Formula & System & Theory & Remark & Result \\
\hline
hydroxylated monoclinic ZrO2(-111) facet bearing 4.5 bridging OH groups per square nanometer & reaction Ru(tmm)(CO)3 → Ru(tmm)(CO)2* + CO (Ru(tmm)(CO)3 = tricarbonyl(trimethylenemethane)ruthenium) at a full inhibitor layer of 3-hexyne (bound by hexyne + H* → C6H11*; 3.0 per nm²), less one molecule per cell,, surface cell area 1.33 nm² & optB88-vdW//r2SCAN+rVV10 & not checked against measurements; an unconfirmed saddle; the reference layer relaxed to a lower form & transition-state energy (relative to the separated reactants) 1.23 eV; activation barrier (from the adsorbed state) 2.00 eV; shift of the transition-state energy by the inhibitor (inhibited less uninhibited surface, each at its best site) 0.60 eV \\
O_i near the a-Al2O3/a-InGaZn4O7 interface & d = 2.3 Å from interface 2 into a-Al2O3, bonding: 3 Al (q = 0), 3 Al (q = -2) & HSE06 & one site in one model; a metastable level; the defect moves or rebonds away from this site; not converged with the cell's size; this method missed its lab check & transition level above valence band of amorphous Al2O3 (-1/-2) 1.38 eV; transition level below conduction band of amorphous Al2O3 (-1/-2) 4.05 eV \\